DFT results

CdMn4Se8 (space group F-43m, no. 216), temperature: 300 by r2SCAN => fractional four-phonon contribution to the inverse lifetime of heat-carrying phonons at 300 K from Boltzmann transport theory at the r2SCAN level 5.3 %, κ-weighted median phonon MFP (r2SCAN, BTE, 300 K) 56.7 nm
CuHg2InSe4 (space group I-42m, no. 121), temperature: 300 by r2SCAN => fractional four-phonon contribution to the inverse lifetime of heat-carrying phonons at 300 K from Boltzmann transport theory at the r2SCAN level 35.4 %, κ-weighted median phonon MFP (r2SCAN, BTE, 300 K) 14.0 nm
Ba3Sn2 (space group P4/mbm, no. 127), temperature: 300 by r2SCAN => fractional four-phonon contribution to the inverse lifetime of heat-carrying phonons at 300 K from Boltzmann transport theory at the r2SCAN level 11.0 %, κ-weighted median phonon MFP (r2SCAN, BTE, 300 K) 13.0 nm
EuGd3S4 (space group R-3m, no. 166), temperature: 300 by r2SCAN => fractional four-phonon contribution to the inverse lifetime of heat-carrying phonons at 300 K from Boltzmann transport theory at the r2SCAN level 35.2 %, κ-weighted median phonon MFP (r2SCAN, BTE, 300 K) 497.4 nm
PtAlO4 (space group Cmmm, no. 65), temperature: 300 by r2SCAN => fractional four-phonon contribution to the inverse lifetime of heat-carrying phonons at 300 K from Boltzmann transport theory at the r2SCAN level 3.0 %, κ-weighted median phonon MFP (r2SCAN, BTE, 300 K) 108.7 nm, lattice thermal conductivity enhancement on isotopic purification at 300 K (r2SCAN) 1.39 %